Simulation summary

ScInGaAlS6 (Cm)
functional: revPBE
remark: doubtful: it includes the strain energy of another functional's geometry
energy of mixing from In2GaAlS6 and Sc2GaAlS6 in the Cm structure: -16.41 meV/atom